Simulation summary

With DFT-PBEsol, we obtain for Pb5SSe3Te (I4mm) an atomic volume of 29.0 Å³ per atom.
With DFT-r2SCAN, we obtain for TiNbO4 (C2/m) an average distance from the Nb site to its 6 nearest neighbors of 2.053 Å.
With HSE06+BSE, we obtain for TlInCl6 (C2) a binding energy of the first direct exciton of 1.367 eV and an E_X (lowest bright state) of 2.705 eV.
Calculations on BaV3O8 (C2/m) with DFT-r2SCAN yield an average distance from the Ba site to its 6 nearest neighbors of 2.778 Å.
With RS-DDH, we obtain for Cs2Rb2HgSb2 (R-3m) ((0001) plane strained biaxially by -2%) a theoretical direct gap E_g,dir of 1.784 eV.
Calculations on Co2AlGe (Fm-3m) with WC yield a net spin moment of 0.29 μ_B/atom.
As measured, AgSbSe2 (Fm-3m) has a formation enthalpy of -91 kJ/mol (298 K, EMF). With TM, we obtain for AgSbSe2 (P4mm) (remark: doubtful: it includes the strain energy of another functional's geometry) a formation energy from the elements of -0.14 eV/atom.
Calculations on C2I4O2Pt2 (C2/c) with DD-r²SCANH yield a theoretical bandgap energy of 3.15 eV.
Calculations on Sc3SiS2 (Immm) with DFT-r2SCAN yield an a of 3.739 Å, a b-axis length of 5.301 Å, a unit cell dimension c of 11.32 Å, a ρ of 3.361 g/cm3, an average nearest-neighbor distance of 2.646 Å and a shortest bond length from S to its first coordination sphere of 2.650 Å.
Calculations on SrMgCr2O8 (I-4m2) with DFT-HSE06 yield a theoretical bandgap energy of 3.85 eV.
Calculations on Ag2Sc2Te3Se (Pc) with DFT-HSE06 yield a theoretical direct gap E_g,dir of 2.577 eV.
Calculations on Cd5S3Se2 (Immm) with DFT-r2SCAN yield an atomic volume of 21.4 Å³ per atom.
With DD-RSH-CAM, we obtain for Sr2HfSnO6 (C2/m) (at 10 gigapascals) a theoretical direct gap E_g,dir of 7.848 eV.
Calculations on C7H3BrN4 (P21) (at 1.5 gigapascals) with r²SCAN+D3(BJ) yield a hole eff. mass (directional harmonic avg.) of 1.373 m0.
Calculations on W2Mo2S5Te3 (P3m1) (uniaxially strained by -2.4% along [11-20]) with PET-OMat-S+D3(BJ) (machine-learned potential) yield an atomic volume of 19.5 Å³ per atom.
With DFT-PBEsol, we obtain for Pd2Ag3 (R-3m) an atomic volume of 15.7 Å³ per atom.
With PET-OMat-S (machine-learned potential), we obtain for SrMn2Te3 (P-3m1) (remark: not the ground state) a wavenumber of the lowest-lying optical phonon at the Brillouin zone centre (negative if imaginary) of 41.70 cm⁻¹.
Calculations on RhPt2Cu4Ni (I4/mmm) ((001) plane strained biaxially by -0.5%) with HISS+SOC yield a density of states within about 0.2 eV of the Fermi energy of 0.569 states/eV per atom, an E(ε) − E(0) of 0.248 meV per atom and a mean in-plane stress σ_∥ (positive = tensile) of -0.600 GPa.
Calculations on Sr3Al2O6 (I4/mmm) ((100) plane strained biaxially by -2.4%) with rigid-ion Morse (force field) yield an E(ε) − E(0) of 5.016 meV per atom and a mean in-plane stress σ_∥ (positive = tensile) of -2.716 GPa.
Calculations on PbTaNO2 (P4mm) (same cell size and shape as CaTaNO2) with DFT-PBEsol yield a hole eff. mass (directional harmonic avg.) of 0.293 m0.
With DFT-PBEsol, we obtain for Sr2Ca2Sb2Te (I4/mmm) a formation energy from the elements of -0.94 eV/atom.
Calculations on LiCo2IO6 (R3) ((10-10) plane strained biaxially by +0.75%) with CHGNet 0.3.0 (machine-learned potential) (remark: doubtful: the cells may differ in a second way, such as a distortion that only some of them made, so their differences needn't come from the stated change) yield an atomic volume of 10.7 Å³ per atom.
With rSCAN, we obtain for Sn3Ge5 (R3m) a density of states within about 0.2 eV of the Fermi energy of 0.090 states/eV per atom.
Calculations on InBi (P-6m2) (uniaxially strained by +2% along [0001]) with DFT-r2SCAN yield a mean Fermi speed of 9.871 10⁵ m/s.
With r²SCAN+D3(BJ), we obtain for CO2 phase III (at 8 gigapascals) a hole eff. mass (directional harmonic avg.) of 1.954 m0.
With DFT-HSE06, we obtain for hexagonal Gd2O3 (P-3m1) (+1.6% biaxial strain in the (11-20) plane, other dimensions held) a net spin moment of 2.80 μ_B/atom.
With DFT-PBEsol, we obtain for Ba3NiO4 (R-3c) a theoretical bandgap energy of 0.56 eV.
Calculations on Ag2SnBi (P3m1) with SevenNet-l3i5 (machine-learned potential) yield a second-order elastic constant C11 of 49.06 GPa, a second-order elastic constant C12 of 75.34 GPa, a second-order elastic constant C13 of 47.56 GPa, a second-order elastic constant C33 of 89.48 GPa and a second-order elastic constant C44 of 17.92 GPa.
With DFT-HSE06, we obtain for MgCdCu3Ga (P63mc) a formation energy from the elements of -0.20 eV/atom.
With SevenNet-l3i5 (machine-learned potential), we obtain for Ag8Ni (I4/mmm) a bulk modulus of 106 GPa.
Calculations on Sn4SiCGe4 (P1) (at 1 gigapascals) with DFT-HSE06 yield a theoretical bandgap energy of 0.54 eV.
With PET-OMAD-S (machine-learned potential), we obtain for Mg4Sn3S7 (Imm2) a wavenumber of the lowest-lying optical phonon at the Brillouin zone centre (negative if imaginary) of 44.10 cm⁻¹.